Compound & Symmetry & System & Theory & Remark & Result & experimental value \\
\hline
ZrN & #194 & (0001) biaxial strain, ε = -3% & r²SCAN & doubtful & average Fermi velocity 4.862 10⁵ m/s & - \\
Sn$_{2}$Cu$_{3}$Ag$_{3}$ & #160 & - & r²SCAN & - & DOS within ~0.2 eV of E$_{F}$ 0.212 states/eV per atom & - \\
SnInAu$_{2}$Sb$_{2}$ & #160 & [0001] axis strained uniaxially by +1.5% & PBE & - & average lateral strain -0.699 % & - \\
NiPtFe$_{2}$ & #65 & - & r²SCAN & - & net magnetization 1.72 Bohr magnetons per atom & - \\
SnSiO4 & F-43m & - & PBEsol & - & electron effective mass m* 0.47 m₀ & - \\
ordered SnSe$_{1.5}$S$_{0.5}$ & - & nanosheet & PBE & - & EA 5.37 eV & - \\
Nb3VCN3 & Pmm2 & - & PET-OMat-S (machine-learned potential) & - & volume 10.7 Å³/atom & - \\
L12 AlCu$_{3}$ & #221 & - & WC & doubtful: it includes the strain energy of another functional's geometry & formation energy from the elements -0.19 eV/atom & AlCu3 (phase not stated): formation enthalpy -16.8 kcal/mol (298 K) \\
WTa$_{2}$C$_{3}$ & #139 & - & PBE & - & volume 11.0 Å³/atom & - \\
stannite SnCoAg$_{2}$S$_{4}$ & - & - & PBEsol & - & density 5.036 g/cc; average nearest-neighbor distance 2.315 angstrom; cell length a 5.443 angstrom; c-axis lattice parameter 11.61 angstrom; Co-site bond length averaged over the 4 nearest neighbours 2.215 angstrom & - \\
ordered W$_{0.25}$Mo$_{0.75}$N & #164 & (0001) biaxial strain, ε = +4.5% & PW91 & - & DOS within ~0.2 eV of E$_{F}$ 0.443 states/eV per atom & - \\
AlGa$_{2}$N$_{2}$Sb & #156 & - & MACE-MPA-0 (machine-learned potential) & - & bulk modulus K 66 GPa & - \\
Hf2WCrN2 & P4mm & - & r²SCAN & - & volume 12.5 Å³/atom & - \\
ZnPr$_{3}$C & #221 & - & PBE+D4+U & - & net magnetization 1.36 Bohr magnetons per atom & - \\
6H-SiC & #186 & (0001) biaxial strain, ε = +0.8% & GFN1-xTB (tight binding) & - & electron effective mass m* 0.61 m₀ & unstrained SiC (6H, P63mc): electron mass 0.61 m_e \\
W$_{3}$Ta$_{2}$CN$_{4}$ & #187 & (11$\bar{2}$0) biaxial strain, ε = +1% & r²SCAN & - & DOS within ~0.2 eV of E$_{F}$ 0.358 states/eV per atom; energy relative to the unstrained structure 5.069 meV atom⁻¹; average of the two in-plane principal stresses (tension taken as positive) 7.726 GPa & - \\